Simulation summary

formula  symmetry  case  functional  remark  result
Ga6AlSb7  P1  neutral Ga vacancy (site 3 of 6), 28-atom cell  r2SCAN  -  mean outward shift of the defect site's first shell of neighbours -0.244 Å; largest shift of a host atom 0.280 Å
BeMgGe2N4  Ama2  -  SCAN  doubtful: it includes the strain energy of another functional's geometry  energy of formation -0.60 eV per atom
CaGa2As2O7  R32  -  PBEsol  -  mean electronic relative permittivity 3.424; long-wavelength refractive index (mean over directions) 1.850
TaAsSe  Immm  -  r2SCAN  -  lattice constant a 3.592 Å; lattice constant b 5.181 Å; lattice constant c 12.22 Å; density 9.783 g/cm³; mean distance to the nearest neighbour 2.647 Å; mean distance from Ta to its 9 nearest neighbours 2.746 Å
thorium monoselenide  -  slab model of the (110) surface, t ≈ 10 Å, outermost Th atoms replaced with La  PBEsol  -  mean distance to the nearest neighbour 3.091 Å; height between the outermost atoms 7.614 Å; distance from a replaced site to the nearest atom of the rest of the film 3.086 Å
Hf3Cu4SiGe  P-6  -  r2SCAN  -  density 10.86 g/cm³; mean distance to the nearest neighbour 2.483 Å; lattice constant a 6.294 Å; lattice constant c 3.968 Å; mean distance from Si to its 3 nearest neighbours 2.397 Å; mean distance from Ge to its 3 nearest neighbours 2.468 Å
Ge4Si3C3  Cm  neutral point defect V_Ge (next to 1 C), calculated in a cell of 30 atoms  PBEsol  -  computed gap between filled and empty levels 0.000 eV
Ti2Pd2GaBi  I-42d  neutral Ti-on-Bi antisite, 24-atom cell, from the pure elements  r²SCAN+D3(BJ)  -  defect formation energy 2.16 eV
(110) TaAu4 surface  I4/mmm  d_slab = 8.2 Å  r2SCAN  -  mean distance to the nearest neighbour 2.830 Å; distance between the film's outermost nuclei 6.363 Å; shortest distance between two atoms 2.772 Å
Zr2ZnIn  I4/mmm  -  HSE06  -  density of states within about 0.2 eV of the Fermi level 0.613 states/eV per atom; mean Fermi velocity 4.577 10⁵ m/s
HfZrNb2N4  P3m1  -  PBEsol  -  density of states within about 0.2 eV of the Fermi level 0.319 states/eV per atom; shear modulus (Hill average) 167.4 GPa; Young's modulus (Hill average) 424.0 GPa; elastic constant C11 542.5 GPa; elastic constant C12 172.1 GPa; elastic constant C13 180.3 GPa
(110) NiAgAl2 surface  P4/mmm  d_slab = 12.3 Å  LDA  -  computed band gap 0.00 eV
La2Rh4InSn3  P-4m2  neutral point defect In_Sn (5-fold site), calculated in a cell of 30 atoms  HSE12  -  density of states within about 0.4 eV of the Fermi level 0.479 states/eV per atom
NbSn2Se5S  Cm  -  r²SCAN-L  doubtful: it includes the strain energy of another functional's geometry  energy of formation -0.56 eV per atom
Ca2Mg2CuSe5  Imm2  -  r2SCAN  -  mean distance from Ca to its 6 nearest neighbours 2.880 Å
FrTl3I4  Cmmm  neutral point defect Tl_I (next to 1 Fr and 5 Tl), calculated in a cell of 32 atoms  HSE06  -  computed widest gap near the Fermi level 1.727 eV; computed gap between filled and empty levels 0.629 eV; net spin moment of the cell 2 μB; largest spin moment on one atom 0.539 μB
Ba3Ti2SnO9  Cmm2  neutral O vacancy (next to 2 Ti), 30-atom cell  r2SCAN  -  mean outward shift of the defect site's first shell of neighbours 0.155 Å; largest shift of a host atom 0.175 Å
Sc4NiCu2Ga  R-3m  neutral Ni-on-Ga antisite, 32-atom cell  r2SCAN  -  density of states within about 0.4 eV of the Fermi level 0.644 states/eV per atom
FeCo2  P-3m1  Ru substituting for Fe, 1 in 12  r²SCAN+rVV10  -  density of states within about 0.4 eV of the Fermi level 0.745 states/eV per atom; spin polarisation near the Fermi level -63.30 %; net spin moment of the cell 78.75 μB; largest spin moment on one atom 3.023 μB
YRuSb2  P4/nmm  -  HSE12s  -  density of states within about 0.2 eV of the Fermi level 0.303 states/eV per atom
Pd6Sn2Si  -  slab model of the (10-10) surface, slab thickness of about 12 Å, indexed in the ordered cell, Pd atoms nearest the surface replaced with Ag  r2SCAN  -  density of states within about 0.2 eV of the Fermi level 0.306 states/eV per atom
HfZr2MoC4  R3m  -  r2SCAN  -  lattice constant a 3.252 Å; lattice constant c 31.81 Å; density 8.633 g/cm³; mean distance to the nearest neighbour 2.285 Å; shortest distance between two atoms 2.224 Å
Ca3Pd2Au  -  slab model of the (110) surface, t ≈ 7 Å, outermost Au atoms replaced with Cu  PBEsol  -  work function 3.15 eV
(100) Ba2GaSnAs surface  P21/m  d_slab = 7.5 Å  r2SCAN  -  surface energy 0.30 J/m²
Ta4Nb2Mo  Cmmm  -  HSE06  -  computed band gap 0.00 eV
(100) FePt3Ga surface  C2/c  d_slab = 4.4 Å  HISS  -  computed band gap 0.00 eV
(100) Li2ZnSiS4 surface  I-4  d_slab = 8.3 Å  HISS  doubtful: it includes the strain energy of another functional's geometry  surface energy 0.62 J/m²
Ca4Al5NiO13  P-42c  middle pair  mTASK  -  net spin moment of the cell 6 μB; largest spin moment on one atom 2.110 μB
PdNi2Se2  C2/m  neutral point defect V_Pd (site 1 of 3), calculated in a cell of 40 atoms  r²SCAN+rVV10  -  density of states within about 0.4 eV of the Fermi level 0.744 states/eV per atom
GeSiCSn  Pmc21  -  r2SCAN  -  lattice constant a 3.743 Å; lattice constant b 6.481 Å; lattice constant c 5.981 Å
ZrTi2TaGe2  P4mm  point defect Mn_Ti, substitution level 1/8  r2SCAN  -  lattice constant a 3.712 Å; lattice constant c 7.350 Å; mean distance from the doped site to its 8 nearest neighbours 2.600 Å; change in volume per atom -1.094 %
(10-10) La3In2Ga surface  P-3m1  d_slab = 9.4 Å  HSE06  -  density of states within about 0.2 eV of the Fermi level 0.302 states/eV per atom